First-principles data

The ligand transfer F* + SiCl3(CH3) → Cl* + SiFCl2(CH3), which hands Cl to a top Al atom (originally bonded to 4 F and 2 O) on non-crystalline AlOF (surface area of 1.39 nm² per cell) was studied in transition-state theory on r2SCAN+rVV10 (remark: this method missed its lab check on barriers; one site of one small amorphous model; the barrier may be largely the molecule's release from another site; the starting site has a lower form), where its log10 of the rate per empty site in s⁻¹ for gas-phase reactant at 1 Torr crossing the barrier at 150 °C equals -5.6, its log10 of the rate per empty site in s⁻¹ for gas-phase reactant at 1 Torr crossing the barrier at 250 °C equals -4.4, its log10 of the rate per empty site in s⁻¹ for gas-phase reactant at 1 Torr crossing the barrier at 350 °C equals -3.6, its log10 k$_{ads}$→TS (s⁻¹) at 150 °C, adsorbed state as reactant equals -0.9, its log10 k$_{ads}$→TS (s⁻¹) at 250 °C, adsorbed state as reactant equals 1.6 and its log10 k$_{ads}$→TS (s⁻¹) at 350 °C, adsorbed state as reactant equals 3.3.

Within transition-state theory on HSE06-D3(BJ)//r2SCAN+rVV10 with a ωB97M-V cluster correction, the reaction O-Zr(NEtMe)3* + H2S → O-Zr(NEtMe)2(SH)* + HNEtMe (co-reactant's ligand exchange; following O-H* + Zr(NEtMe)4 → O-Zr(NEtMe)3* + HNEtMe; the grafted Zr is bonded to one O and one OH of the surface) on α-cristobalite SiO$_2$(101) with a single-silanol surface concentration of 4.9 × 10¹⁴ cm⁻² (in-plane supercell area of 1.63 nm²) (remark: r2SCAN+rVV10 missed its lab check on barriers) is found to have a log10 reaction rate (s⁻¹ per free site, from the gas, 1 Torr, 400 °C) of 4.8, a decimal log of the rate constant in s⁻¹ for passing the barrier from an intermediate at 100 °C of 1.7, a decimal log of the rate constant in s⁻¹ for passing the barrier from an intermediate at 200 °C of 3.5, a decimal log of the rate constant in s⁻¹ for passing the barrier from an intermediate at 300 °C of 4.7 and a decimal log of the rate constant in s⁻¹ for passing the barrier from an intermediate at 400 °C of 5.5.

Within transition-state theory on rev-vdW-DF2//r2SCAN+rVV10, the ligand transfer F* + SiBr4 → Br* + SiFBr3, which hands Br to a top Al atom (originally bonded to 3 O and 3 F) on fluorinated α-Al2O3(0001), with 15.3 F per nm² (1.37 nm² cell) (remark: r2SCAN+rVV10 missed its lab check on barriers; a higher saddle may lie on the way; a surface atom is also pulled from its site) is found to have a log10 of the rate per empty site in s⁻¹ for gas-phase reactant at 1 Torr crossing the barrier at 150 °C of -30.3, a log10 of the rate per empty site in s⁻¹ for gas-phase reactant at 1 Torr crossing the barrier at 250 °C of -24.2, a log10 of the rate per empty site in s⁻¹ for gas-phase reactant at 1 Torr crossing the barrier at 350 °C of -20.1, a log10 k$_{ads}$→TS (s⁻¹) at 150 °C, adsorbed state as reactant of -21.3, a log10 k$_{ads}$→TS (s⁻¹) at 250 °C, adsorbed state as reactant of -14.8 and a log10 k$_{ads}$→TS (s⁻¹) at 350 °C, adsorbed state as reactant of -10.3.

The etch step (*C)2(*CH)CH + HCl(g) → (*C)2(*CH)CCl + H2(g) (HCl replacing H) on diamond(100)-(2×1), with one H on each dimer atom (simulation cell of 1.01 nm²) was studied in transition-state theory on HSE06-D3(BJ)//r2SCAN+rVV10 with a CCSD(T) cluster correction (remark: r2SCAN+rVV10 missed its lab check on barriers), where its log10 reaction rate (s⁻¹ per free site, from gas, 1 Torr, 25 °C) equals -56.6, its log10 reaction rate (s⁻¹ per free site, from gas, 1 Torr, 250 °C) equals -30.4, its log10 reaction rate (s⁻¹ per free site, from gas, 1 Torr, 600 °C) equals -16.2 and its log10 of the elementary-step rate constant in s⁻¹ from the adsorbed state at T = 25 °C equals -50.5.

The etch step (*Si)(*SiH)2Si(CH3) + HCl(g) → (*Si)(*SiH)SiCl(CH3) + *SiH2 (HCl breaking the Si-Si chain bond) on (110) surface of silicon with every outermost atom terminated by a single hydrogen atom (simulation cell of 1.25 nm²) was studied in transition-state theory on rev-vdW-DF2//r2SCAN+rVV10 (remark: r2SCAN+rVV10 missed its lab check on barriers), where its log10 reaction rate (s⁻¹ per free site, from gas, 1 Torr, 25 °C) equals -23.5, its log10 reaction rate (s⁻¹ per free site, from gas, 1 Torr, 250 °C) equals -12.3, its log10 reaction rate (s⁻¹ per free site, from gas, 1 Torr, 600 °C) equals -6.2, its log10 of the elementary-step rate constant in s⁻¹ from the adsorbed state at T = 25 °C equals -17.2 and its log10 of the elementary-step rate constant in s⁻¹ from the adsorbed state at T = 250 °C equals -5.0.

Within transition-state theory on ωB97M-V//r2SCAN+rVV10, the reaction Si2H6(g) + H* → Si2H5* + H2(g) (exchange with a surface group; the molecule's Si atom gives one of its own H atoms to the leaving group, and takes the surface's) at a surface Ge atom on H-covered Ge(001)-2×1 (2.56 nm² cell) (remark: not checked against measurements) is found to have a base-10 logarithm of the per-site rate (s⁻¹, per free site) of barrier crossing from the gas at 1 Torr and 300 °C of -12.8, a base-10 logarithm of the per-site rate (s⁻¹, per free site) of barrier crossing from the gas at 1 Torr and 400 °C of -10.3, a base-10 logarithm of the per-site rate (s⁻¹, per free site) of barrier crossing from the gas at 1 Torr and 500 °C of -8.5, a log10 k$_{ads}$→TS (k in s⁻¹) at 300 °C of -6.2, a log10 k$_{ads}$→TS (k in s⁻¹) at 400 °C of -3.2 and a log10 k$_{ads}$→TS (k in s⁻¹) at 500 °C of -1.0.

Within transition-state theory on RPBE//r2SCAN+rVV10, the reaction Fe(CO)5 → Fe(CO)4* + CO (neutral ligand's displacement) on hydroxylated monoclinic HfO$_2$(-111) with 2.3 terminal and 2.3 bridging OH/nm² (A = 1.31 nm² per surface cell) (remark: not checked against measurements) is found to have a base-10 logarithm of the per-site rate (s⁻¹, per free site) of barrier crossing from the gas at 1 Torr and 100 °C of -27.6, a base-10 logarithm of the per-site rate (s⁻¹, per free site) of barrier crossing from the gas at 1 Torr and 200 °C of -21.7, a base-10 logarithm of the per-site rate (s⁻¹, per free site) of barrier crossing from the gas at 1 Torr and 300 °C of -17.9 and a base-10 logarithm of the per-site rate (s⁻¹, per free site) of barrier crossing from the gas at 1 Torr and 400 °C of -15.1.

Within transition-state theory on ωB97M-V//r2SCAN+rVV10, the reaction SbH3(g) → SbH2* + H* (dissociative adsorption; SbH2 goes to the In atom and H to the As atom) at two bonded surface atoms (bare In and bare As) on InAs(110) clean surface (A = 1.57 nm² per surface cell) (remark: r2SCAN+rVV10 missed its lab check on barriers) is found to have a base-10 logarithm of the per-site rate (s⁻¹, per free site) of barrier crossing from the gas at 1 Torr and 400 °C of -2.8, a base-10 logarithm of the per-site rate (s⁻¹, per free site) of barrier crossing from the gas at 1 Torr and 550 °C of -1.8, a base-10 logarithm of the per-site rate (s⁻¹, per free site) of barrier crossing from the gas at 1 Torr and 700 °C of -1.0, a log10 k$_{ads}$→TS (k in s⁻¹) at 400 °C of 3.0, a log10 k$_{ads}$→TS (k in s⁻¹) at 550 °C of 4.8 and a log10 k$_{ads}$→TS (k in s⁻¹) at 700 °C of 6.0.

Within transition-state theory on RPBE//r2SCAN+rVV10, the reaction SiH2Cl2(g) + NH2* → NH(SiH2Cl)* + HCl(g) (exchange with a surface group; the two bonds swap partners) at a surface Ga atom on otherwise adsorbate-free GaN(10-10) surface (neighbouring N atom carrying H, lateral cell area 1.32 nm²) (remark: not checked against measurements; a barrierless path may exist; a lower path may exist) is found to have a base-10 logarithm of the per-site rate (s⁻¹, per free site) of barrier crossing from the gas at 1 Torr and 700 °C of 0.5, a base-10 logarithm of the per-site rate (s⁻¹, per free site) of barrier crossing from the gas at 1 Torr and 900 °C of 0.8, a base-10 logarithm of the per-site rate (s⁻¹, per free site) of barrier crossing from the gas at 1 Torr and 1100 °C of 1.0, a log10 k$_{int}$ (k$_{int}$ in s⁻¹, from an intermediate) at 700 °C of 7.8, a log10 k$_{int}$ (k$_{int}$ in s⁻¹, from an intermediate) at 900 °C of 9.0 and a log10 k$_{int}$ (k$_{int}$ in s⁻¹, from an intermediate) at 1100 °C of 9.8.

The reaction Al(CH3)3(g) → Al(CH3)2* + CH3* (dissociative adsorption; Al(CH3)2 goes to the Sb atom and CH3 to the In atom) at two bonded surface atoms (bare In and bare Sb) on InSb(110) clean surface (A = 1.80 nm² per surface cell) was studied in transition-state theory on ωB97M-V//r2SCAN+rVV10 (remark: r2SCAN+rVV10 missed its lab check on barriers), where its base-10 logarithm of the per-site rate (s⁻¹, per free site) of barrier crossing from the gas at 1 Torr and 300 °C equals 3.6, its base-10 logarithm of the per-site rate (s⁻¹, per free site) of barrier crossing from the gas at 1 Torr and 400 °C equals 3.1, its base-10 logarithm of the per-site rate (s⁻¹, per free site) of barrier crossing from the gas at 1 Torr and 500 °C equals 2.8, its log10 k$_{ads}$→TS (k in s⁻¹) at 300 °C equals 9.9, its log10 k$_{ads}$→TS (k in s⁻¹) at 400 °C equals 10.3 and its log10 k$_{ads}$→TS (k in s⁻¹) at 500 °C equals 10.6.

Within transition-state theory on HSE06-D3(BJ)//r2SCAN+rVV10, the reaction N-SiH(NMe2)2* + N → N-SiH(NMe2)(NMeCH2)* + NH (hydrogen abstraction by a radical; following N-H* + SiH(NMe2)3 → N-SiH(NMe2)2* + HNMe2; the grafted Si is bonded to one NH of the surface) on β-Si$_3$N$_4$(0001) surface with 6.0 NH$_2$/nm² and 6.0 NH/nm² (in-plane supercell area of 1.50 nm²) (remark: not checked against measurements) is found to have a log10 reaction rate (s⁻¹ per free site, from the gas, 1 Torr, 100 °C) of 1.0, a log10 reaction rate (s⁻¹ per free site, from the gas, 1 Torr, 200 °C) of 1.8, a log10 reaction rate (s⁻¹ per free site, from the gas, 1 Torr, 300 °C) of 2.3 and a log10 reaction rate (s⁻¹ per free site, from the gas, 1 Torr, 400 °C) of 2.7.

The reaction O-H* + InMe3 → O-InMe2* + CH4 (first ligand exchange) on hydroxylated rutile-phase SnO$_2$(110) bearing 4.7 terminal and 4.7 bridging OH groups per nm² (A = 1.29 nm² per surface cell) was studied in transition-state theory on rev-vdW-DF2//r2SCAN+rVV10 (remark: r2SCAN+rVV10 missed its lab check on barriers; other bonds change too; sensitive to the slab's thickness), where its base-10 logarithm of the per-site rate (s⁻¹, per free site) of barrier crossing from the gas at 1 Torr and 100 °C equals 4.6, its base-10 logarithm of the per-site rate (s⁻¹, per free site) of barrier crossing from the gas at 1 Torr and 200 °C equals 3.4, its base-10 logarithm of the per-site rate (s⁻¹, per free site) of barrier crossing from the gas at 1 Torr and 300 °C equals 2.7, its base-10 logarithm of the per-site rate (s⁻¹, per free site) of barrier crossing from the gas at 1 Torr and 400 °C equals 2.2, its log10 k$_{ads}$→TS (k in s⁻¹) at 100 °C equals 8.7 and its log10 k$_{ads}$→TS (k in s⁻¹) at 200 °C equals 9.2.

Within transition-state theory on rev-vdW-DF2//r2SCAN+rVV10, the etch step (*Ge)GeCl3 + HCl(g) → *GeH + GeCl4(g) (HCl breaking the last Ge-Ge back bond; once the site has reacted with 2 Cl2) on Si$_{0.5}$Ge$_{0.5}$(100)-2×1 with one Cl saturating the dangling bond of each dimer atom (before its 2.57 Å bond breaks, the reacting Ge has bonded neighbors Cl at 2.17, 2.17, 2.18 Å and Ge at 2.57 Å, simulation cell area 1.22 nm²) (remark: r2SCAN+rVV10 missed its lab check on barriers; includes the strain of a crowded layer; one random arrangement of the alloy) is found to have a log10 reaction rate (s⁻¹ per free site, from gas, 1 Torr, 25 °C) of -2.8, a log10 reaction rate (s⁻¹ per free site, from gas, 1 Torr, 250 °C) of 0.1, a log10 reaction rate (s⁻¹ per free site, from gas, 1 Torr, 600 °C) of 1.9, a log10 of the elementary-step rate constant in s⁻¹ from the adsorbed state at T = 25 °C of 2.8 and a log10 of the elementary-step rate constant in s⁻¹ from the adsorbed state at T = 250 °C of 6.9.

The ligand transfer F* + Zn(CH3)2 → CH3* + ZnF(CH3), which hands CH3 to a top Hf atom (originally bonded to 6 F) on non-crystalline HfF$_4$ (surface area of 1.39 nm² per cell) was studied in transition-state theory on r2SCAN+rVV10 (remark: this method missed its lab check on barriers; one site of one small amorphous model; the products lie above the transition state), where its log10 of the rate per empty site in s⁻¹ for gas-phase reactant at 1 Torr crossing the barrier at 350 °C equals 4.2, its common logarithm of k in s⁻¹ from the starting state of the path, 150 °C equals 11.3, its common logarithm of k in s⁻¹ from the starting state of the path, 250 °C equals 11.5 and its common logarithm of k in s⁻¹ from the starting state of the path, 350 °C equals 11.7.